Calculations on an O atom (bonded to 2 In, 1 Ga and 1 Zn at 1.86 to 2.57 Å) in amorphous In-Ga-Zn oxide (In:Ga:Zn = 10:1:1) (defect-free, quenched sample 1) with r2SCAN meta-GGA (remark: such values missed their lab check; a learned potential made the glass) yield a ¹⁷O quadrupole coupling constant (C_Q) of 2.37 MHz and an EFG asymmetry parameter η of 0.52.
Calculations on Rh growth on Rh(211) by thermal ALD with alternating pulses of Rh(acac)3 and NH₃ (doses: 10 Pa for 2 s then 100 Pa for 10 s, with 5 s purges, acac: acetylacetonate) with a mean-field microkinetic model on r2SCAN+rVV10//rev-vdW-DF2 (worse than guessing on published processes) (remark: this model missed its lab check; every site acts as a step edge in the model; the model has no sink for the precursor's carbon, so any that stays limits growth; saturation is unsure, as dense layers rebuild the surface; the slab's lower magnetic state isn't used) yield a T_min of the ALD window (scan range 50–400 °C) of 375 °C.
With ωB97M-V/SMD//B3LYP-D4, we obtain for aqueous-phase Ge–H bond cleavage by H2O in a GeH(GeH₃)₂–H cluster representing germanium (2 additional explicit water molecules, pure water, direct pathway without an adduct) (remark: this method missed its lab check) an electronic energy of the entrance-channel complex relative to the separated-reactant asymptote of -22.7 kJ/mol, an electronic energy of the transition state relative to the separated reactants (Ge-O forms, Ge-H breaks and H transfer) of 166.3 kJ/mol and a relative electronic energy of the product complex (separated reactants set to zero) of 1.3 kJ/mol.
With scalar-relativistic Hartree-Fock, we obtain for an isolated pair of neutral Se and W atoms (lowest electronic state found, head-on collision, by centre-of-mass energy) (remark: not checked against measurements; lacks spin-orbit coupling, which matters here) a r_min at 1 eV of 1.939 angstrom, a r_min at 3 eV of 1.845 angstrom, a r_min at 10 eV of 1.665 angstrom, a r_min at 30 eV of 1.442 angstrom, a r_min at 100 eV of 1.164 angstrom and a r_min at 300 eV of 0.912 angstrom.